- KCaClBr2 in Cmcm: HSE06 ΔEf -2.2 eV/atom
- potassium calcium triiodide in No. 63: HSE06 ΔEf -1.8 eV/atom